First-principles data

Task: estimate the hybrid DFT (HSE06) result for Rb2HfH6 (Ama2).
Answer: calculated VBM–CBM gap 4.05 eV

Q: What does hybrid DFT (HSE06) give for monoclinic FrAs2 (francium arsenide) (C2/m)?
A: The calculated VBM–CBM gap is 0.99 eV.

Task: estimate the hybrid DFT (HSE06) result for triclinic Co3Ca5Si4O16 (P-1).
Answer: calculated VBM–CBM gap 4.58 eV

Task: estimate the hybrid DFT (HSE06) result for hexagonal Cu2Ca2SbP (P-6m2).
Answer: calculated VBM–CBM gap 0.18 eV

Q: What does hybrid DFT (HSE06) give for trigonal Cd2Ba2O2SeS (P3m1)?
A: The calculated VBM–CBM gap is 2.61 eV.

Q: What does DFT (r2SCAN) give for orthorhombic intermetallic BaMgAl2Sn (Imm2)?
A: The calculated VBM–CBM gap is 0.00 eV.

Task: estimate the hybrid DFT (HSE06) result for tetragonal TiLi2K4Ge4O13 (P4nc).
Answer: calculated VBM–CBM gap 5.46 eV

Task: estimate the hybrid DFT (HSE06) result for orthorhombic AgTaO3 (silver tantalum oxide) (Pnma).
Answer: calculated VBM–CBM gap 3.38 eV

Task: estimate the hybrid DFT (HSE06) result for tetragonal KMnP (potassium manganese phosphide) (P4/nmm).
Answer: calculated VBM–CBM gap 2.05 eV

Q: What does DFT (r2SCAN) give for tetragonal intermetallic Y4Pt (I4/m)?
A: The calculated VBM–CBM gap is 0.00 eV.

Q: What does r²SCAN+U give for orthorhombic MnLi2SiO4 (Pnma)?
A: The calculated VBM–CBM gap is 3.89 eV.

Task: estimate the hybrid DFT (HSE06) result for orthorhombic NiI2F2 (Cmmm).
Answer: calculated VBM–CBM gap 0.00 eV

Q: What does hybrid DFT (HSE06) give for monoclinic MoP2O7 (P2_1)?
A: The calculated VBM–CBM gap is 2.01 eV.

Q: What does hybrid DFT (HSE06) give for trigonal MgNi2F6 (magnesium nickel fluoride) (P-31m)?
A: The calculated VBM–CBM gap is 6.40 eV.

Q: What does hybrid DFT (HSE06) give for Ca2Os2Si2C (C2/m)?
A: The calculated VBM–CBM gap is 0.00 eV.

Task: estimate the r²SCAN+rVV10 result for triclinic C14H18BrClN2 (P-1).
Answer: calculated VBM–CBM gap 3.71 eV